Computed values

Crystal	Case	Functional	Remark	Result
CH3CH(C)NCHCNC(CH)CH2 adsorbed on Ni(111)	-	rev-vdW-DF2	-	sum of net atomic Bader charges over the adsorbate -1.43 e
Hf/C co-substituted zinc-blende Al0.67Sc0.33N with cation-site Hf and anion-site C fractions of 4.17% and 4.17% respectively	fully relaxed, single Al30Sc16Hf2C2N46 SQS	HSE06 on r2SCAN+rVV10 geometries	not checked against measurements	VBM position with the wurtzite VBM as zero, anion-aligned -0.29 eV; conduction-band offset relative to the wurtzite phase, aligned at the anions -0.57 eV
ZnEt2 adsorbed on Ge(111), with one H on each top Ge atom	coverage 0.80 per nm², intact	rev-vdW-DF2//r2SCAN+rVV10	not checked against measurements	adsorption energy (negative if bound) -0.36 eV
ZnO(0001) (wurtzite, hydroxylated, 5.6 bridging OH/nm²)	surface Zn atom (bonded to 4 O; 1.3 Å below the adsorbate-free surface's top heavy atom; one of 2 alike) beside the adsorbed product of the step O-H* + Ti(OiPr)4 → O-Ti(OiPr)3* + iPrOH, adsorbed at an areal density of 0.92/nm²	HSE06 ΔSCF on r2SCAN+rVV10 geometries	its lab check passed, but had no case like this; the slab has an unscreened polarization field; the slab's own field lowers the top's lines by roughly 0.2 eV against the substrate's; its calibration, in a metal, may not carry over; the product may have lower forms	Zn 2p3/2 binding energy (referenced to the vacuum level of the adsorbate-free surface, calibrated to one measured line) 1024.72 eV
an adlayer of hfac on Al/Cu-terminated θ-CuAl2(101)	1.88 nm² cell, hfac: hexafluoroacetylacetonate	optB88-vdW//rev-vdW-DF2	not checked against measurements	adsorbate formation energy, averaged over the adlayer at 1.1/nm², with respect to H2O(g), CH4(g), HF(g) and H2(g) 7.08 eV; adsorbate formation energy, averaged over the adlayer at 1.6/nm², with respect to H2O(g), CH4(g), HF(g) and H2(g) 7.16 eV
monoclinic Ga2O3	complex of substitutional chlorine on the oxygen site and substitutional nitrogen on the oxygen site (Cl_O–N_O), charge +1, spin 1/2, on the O site with 3 Ga at a mean 1.91 Å and the O site with 3 Ga at a mean 1.87 Å, about C1 symmetry, nucleus: Ga with 3 O at 1.83 to 1.86 Å and 1 N at 1.89 Å, 1.89 Å from the atom with the most spin	DD-PBE0 on HSE06 geometries	-	⁶⁹Ga quadrupole coupling constant 15.4 MHz; atomic spin population (Voronoi partitioning) -0.001 electrons
gas-phase protolytic ligand exchange between TiI4 and CH3C(O)OH forming Ti(CH3C(O)O)I3 and HI	-	ωB97M-V//ωB97X-D3(BJ)	this method missed its lab check on transition metals' reaction enthalpies	reaction enthalpy ΔH_r (298 K) -6.2 kJ mol⁻¹; Δ_rG(100 °C, 1 bar) -5.0 kJ mol⁻¹; Δ_rG(200 °C, 1 bar) -4.6 kJ mol⁻¹; Δ_rG(300 °C, 1 bar) -4.3 kJ mol⁻¹; Δ_rG(400 °C, 1 bar) -4.2 kJ mol⁻¹
CH3CH(CH2)CH3 adsorbed on Al-terminated γ-TiAl(110) precovered with 4.4 Al(CH3) per nm²	1.37 nm² surface supercell	rev-vdW-DF2	-	ΔΦ (after minus before adsorption) 0.06 eV; harmonic ν_max of the adsorbate 2999 cm^-1
hexagonal La2O3(0001) hydroxylated to 10.0 OH groups/nm²	O atom (in AlClHO; bonded to H and Al; accepting an H bond from O) of the adsorbed product of the step O-AlMeCl* + H2O → O-AlCl(OH)* + CH4 (earlier: AlMe2Cl monomer binds at O-H and loses Me as CH4), adsorbed at an areal density of 0.83/nm²	r2SCAN+rVV10	one of several forms of this termination; the surface is metastable, as it has a lower form; the product may have lower forms	O–H bond length 0.96 Å; O–Al bond length 1.73 Å; accepted H-bond length (H···acceptor, O donor) 2.04 Å; vertical position with respect to the top non-H surface atom prior to adsorption 2.1 Å
initially adsorbate-free p(2×2) buckled-dimer Si0.5Ge0.5(100), bearing 6.5 adsorbed F atoms per nm²	removal of one surface atom as SiF4(g), surface unit cell of 1.23 nm²	HSE06//r2SCAN+rVV10	not checked against measurements; a rebuilt layer, which a real surface needn't reach; an upper bound; one random arrangement of the alloy	removal energy of the most easily removed site found, with surface species providing any ligands 1.55 eV
(101) surface of α-cristobalite SiO2 with a single-silanol density of 4.9 nm⁻²	N atom (in ClH2NOV; bonded to 2 H and V; donating an H bond to O) of the adsorbed product of the step O-VOCl2* + NH3 → O-VOCl(NH2)* + HCl (earlier: VOCl3 binds at O-H and loses Cl as HCl), adsorbed at an areal density of 0.61/nm²	r2SCAN ΔSCF on r2SCAN+rVV10 geometries	its lab check passed, but had no case like this; the product may have lower forms	N 1s binding energy (referenced to the vacuum level of the adsorbate-free surface, calibrated to one measured line) 404.17 eV
dissociation of adsorbed SiH3Cl into adsorbed SiH2Cl and adsorbed H on the Si-terminated (011) surface of MnP-type RhSi (b < a < c setting) precovered with 10.1 F per nm²	1.58 nm² surface supercell	harmonic transition-state theory on r2SCAN+rVV10//rev-vdW-DF2	the same calculation in rev-vdW-DF2 missed its lab check on clean surfaces' barriers; the layer has a lower arrangement that the search missed; the saddle has no imaginary mode on a rigid slab; the surface itself rearranges; counts from the reactant's rearranged layer; may include a further rebuilding of the surface; any barrier to entering the layer is left out; the saddle is mainly another motion than the bond's breaking	log10 of the probability of reaction per impinging gas molecule at 300 °C, provided the layer does not block it -0.1
ZnF2(110) with one added ZnF2 unit	reaction Zn* + F* + SiBr4(g) → ZnBr* + SiFBr3(g) at the added Zn atom (originally bonded to 5 F), 1.65 nm² cell	r2SCAN+rVV10	not checked against measurements	reaction energy of ligand uptake -1.11 eV
amorphous In-Ga-Zn oxide (In:Ga:Zn = 1:4:1)	Ga atom (bonded to 5 O at 1.81 to 2.04 Å), defect-free, quenched sample 8	LAK on r2SCAN geometries	such values missed their lab check; a learned potential made the glass	gallium-71 quadrupolar coupling C_Q 22.3 MHz
uncharged 180° domain wall in a CuInP2S6-type monolayer of CuInP2Se6	at +2% biaxial strain, started between two rows of mobile ions, two walls per 2 cells	r2SCAN+rVV10	not checked against measurements; the wall may be at a saddle, and functionals differ widely	domain-wall energy per unit length (negative when stripes are favoured) -5.95 meV/Å; polar displacement ratio u_max/u_0 (peak between walls over uniform layer) 1.02
the reaction CH3OH* → CH3* + OH* on Ir(211) precovered with 1.6 acac per nm²	1.82 nm² cell, acac: acetylacetonate	r2SCAN+rVV10//rev-vdW-DF2	the same calculation in rev-vdW-DF2 missed its lab check on clean surfaces' barriers; the layer has a lower arrangement that the search missed; the barrier may be too high, as the path starts above the reactants' lowest state; the search may have missed a lower arrangement of the layer	intrinsic activation energy of the surface step, from the adsorbed reactant 1.92 eV; reverse barrier referenced to the products adsorbed separately 2.82 eV; transition-state energy referenced to the vapor-phase reactant 0.62 eV